DFT results

| Compound | Space group | Functional | Result |
|---|---|---|---|
| AlMn$_{2}$Zr$_{3}$ | P4/mmm | r2SCAN | shear modulus 53.7 GPa; modulus of elasticity 135 GPa; Poisson's ratio 0.26; ρ 5.97 g/cm³; bulk modulus of elasticity 92.0 GPa; universal anisotropy factor A$_{U}$ 0.60 |
| IrNi$_{5}$Se$_{12}$ | C2/m | r2SCAN+rVV10 | mean Ni Bader volume 10.3 Å3; mean Ir Bader volume 17.2 Å3; mean Se Bader volume 22.9 Å3 |
| Cu2NiSn | P4/mmm | r2SCAN | partial DOS of Cu 3d states at E$_{F}$ per eV and Cu atom 0.11; partial DOS of Ni 3d states at E$_{F}$ per eV and Ni atom 0.61; partial DOS of Sn 5s states at E$_{F}$ per eV and Sn atom 0.055; partial DOS of Sn 5p states at E$_{F}$ per eV and Sn atom 0.47 |
| CrPbRbCl$_{6}$ | P312 | r2SCAN+U+rVV10 | shortest Cr–Cl distance 2.37 angstrom; shortest Pb–Cl distance 2.88 angstrom; shortest Rb–Cl distance 3.23 angstrom |
| CsO12P4Y | P2_1/c | r2SCAN | effective mass of holes in the a direction 16 m0 |
| Ba$_{2}$V$_{5}$O$_{24}$P$_{4}$ | Cm | r2SCAN+U | magnetic moment 0.0 μB/atom |
| InSc$_{3}$Li$_{4}$S$_{8}$ | R$\bar{3}$m | r2SCAN shifted to the HSE06 gap | refractive index in the long-wavelength limit 2.48; optical dielectric constant 6.15; RI at 589 nm 2.67; birefringence in the long-wavelength limit 0.144; refractive-index anisotropy at 589 nm 0.217; direct optical absorption onset E$_{onset}$ at 1 μm⁻¹ 2.42 eV |
| C17H16O4S2 | C2/c | r2SCAN+rVV10 shifted to the HSE06 gap | refractive index in the long-wavelength limit 1.85; optical dielectric constant 3.41; RI at 589 nm 1.92; birefringence in the long-wavelength limit 0.413; refractive-index anisotropy at 589 nm 0.508; Abbe number V$_{d}$ 14 |
| Al$_{3}$CoTi$_{12}$ | P4/mmm | r2SCAN | g(E$_{F}$) 1.02 per eV per atom |
| Al$_{2}$AgV | P4/mmm | r2SCAN | volume-normalised absorption cross-section of a small spherical particle in water over 400–700 nm 12 μm²/μm³; volume-normalised absorption cross-section of a small spherical particle in water over 700–1350 nm 5.2 μm²/μm³ |
| MnV$_{3}$ | Cmcm | r2SCAN | average interband contribution to Im(ε) in the 800–2500 nm range 42 |
| PuBi$_{2}$Cs$_{3}$S$_{6}$ | C2/m | r2SCAN+rVV10 | magnetic moment 0.4 μB/atom |
| AlRhSc | Imma | r2SCAN | ⟨q$_{Bader}$⟩(Sc) 1.53 e; ⟨q$_{Bader}$⟩(Rh) -2.52 e; ⟨q$_{Bader}$⟩(Al) 0.99 e |
| FeNa$_{4}$KO$_{4}$ | Pbca | r2SCAN+U | ΔE$_{hull}$ 0.0 meV/atom; ρ 2.84 g/cm³ |
| SbP2O7 | P21 | r2SCAN | ⟨q$_{Bader}$⟩(Sb) 2.67 e; ⟨q$_{Bader}$⟩(P) 3.88 e; ⟨q$_{Bader}$⟩(O) -1.49 e |
| Hg$_{5}$TlBr$_{11}$ | C2/m | r2SCAN+rVV10 | principal component of the electric field gradient at the thallium site -10.9 ×10²¹ V/m²; electric field gradient asymmetry η at the thallium nucleus 0.40 |